First-principles data

DFT (PBE) gives the point defect Sb_Mg (site 2 of 3) in Mg3Al2O6 (space group R3m) (1-in-12 replacement) (remark: doubtful: it includes the strain energy of another functional's geometry) a substitutional energy of 6.63 eV.
HSE06 hybrid DFT gives an isolated sheet of BiSbSeTe2 (space group P2/m) (2-layer slab) a calculated Eg of 0.69 eV.
r²SCAN+rVV10 gives the point defect Cd_Ga (site 2 of 2) in Lu3GaO6 (space group R-3) (1-in-4 replacement) a total magnetic moment per cell of 1 μB and a largest local spin magnetic moment μ_spin of 0.101 μB.
DFT (PBEsol) predicts that Cd2HfZrO6 (space group R3) has a formation energy per atom of -2.57 eV/atom.
RPBE gives the (100) surface plane of ordered PbS0.8Se0.2 (space group I4/mmm) (d_slab = 8.3 Å) (remark: doubtful: it includes the strain energy of another functional's geometry) a surface energy per unit area of 0.10 J/m^2.
DFT (PBEsol) predicts that the (010) surface of CdHg2Te3 (space group Imm2) (13.8 Å film) has a ⟨dNN⟩ of 2.780 Å, an extent of the slab's atomic coordinates along the surface normal of 11.95 Å and a minimum distance between any two atoms of 2.767 Å.
DFT-LDA predicts that a sheet of Sn2S3Se has a CBM depth below vacuum of 5.39 eV.
DFT (PBE) predicts that LaSn2Pb (space group P4/mmm) has a formation energy per atom of -0.53 eV/atom.
r2SCAN meta-GGA predicts that hexagonal-diamond Ge (remark: doubtful: the gap is so narrow that the bands may be crossed or inverted) has a calculated Eg of 0.07 eV.
r2SCAN meta-GGA gives the (110) surface plane of zinc blende Sn0.5Ge0.5 (8.6 Å thick hydrogen-passivated film) a calculated Eg of 1.01 eV.
Experimentally, bulk MgGeP2 (sphalerite, F-43m) has a band gap of 2.0 eV. HSE06@PBE predicts that the (110) surface plane of chalcopyrite MgGeP2 (d_slab = 4.1 Å) has a calculated Eg of 2.08 eV.
vdW-DF-C09 predicts that Hf2Zr3Si2N3 (space group Immm) has a calculated Eg of 0.00 eV.
r2SCAN meta-GGA predicts that the point defect Ni_Ir in cubic Laves phase SrIr2 (1-in-16 replacement) has a density of electronic states g(E) within roughly 0.4 eV on either side of the Fermi level of 0.854 states/eV per atom.
DFT (PBE) gives a (001) thin film of RbBr (approximately 10 Å thick) a valence band maximum below the vacuum level of 5.81 eV.
r2SCAN meta-GGA predicts that the (100) surface of MnP-type FeP (space group Pnma) (10.2 Å film) (remark: not the ground state; doubtful: it includes the strain energy of another functional's geometry) has a surface energy per unit area of 2.44 J/m^2.
DFT (PBEsol) predicts that the (010) surface plane of PtCuSn2 (space group Pnnm) (d_slab = 7.0 Å) has a ⟨dNN⟩ of 2.611 Å, an extent of the slab's atomic coordinates along the surface normal of 5.433 Å and a minimum distance between any two atoms of 2.586 Å.